Compound; Space group; Case; Method; Remark; Average nearest-neighbour interatomic distance [Å]; Distance between the top and bottom atomic planes of the slab [Å]; Smallest interatomic separation [Å]
(11-20)-oriented Fe1 Ge2 Y1 surface; R-3m; 6.0 Å film; GGA-PBEsol; not the ground state; 2.502; 4.273; 2.379